Simulation summary

| compound | case | functional | remark | result |
|---|---|---|---|---|
| α-cristobalite SiO2(101) with 4.9 single silanols per nm² | etch step (*O)3SnF + HF(g) → (*O)2SnF2···*OH (HF adding across the Sn-O back bond; Sn in place of the reacting Si atom), 1.63 nm² cell | r2SCAN+rVV10 | a lower adsorbed state, with the proton already passed, may exist | zero-point energy correction to the barrier relative to the adsorbed reactant -0.03 eV; ZPE correction to the reactant adsorption energy 0.04 eV |
| Si(111):H with one H bonded to each outermost Si | reaction Si-H* + MoO2Cl2 → Si-MoO2Cl* + HCl (ligand exchange on a hydrogen-ended surface), surface supercell of 1.15 nm² | r2SCAN+rVV10 | - | ZPE correction to the activation barrier, relative to the adsorbed state -0.09 eV; zero-point energy correction to the transition-state energy relative to the separated reactants -0.08 eV; zero-point energy correction to the adsorption energy before reaction 0.01 eV; zero-point energy correction to the reaction energy from the separated reactants to the separated products -0.05 eV |
| bare germanium (001) wafer surface, 2×1 reconstructed | reaction BH3(g) → BH2* + H* (dissociative adsorption; BH2 goes to the Ge atom and H to the Si atom) at the two atoms of one dimer (bare Ge and bare Si), surface supercell of 2.56 nm² | r2SCAN+rVV10 | - | ZPE correction to the activation barrier, relative to the adsorbed state -0.05 eV; zero-point energy correction to the transition-state energy relative to the separated reactants 0.05 eV; zero-point energy correction to the adsorption energy before reaction 0.10 eV |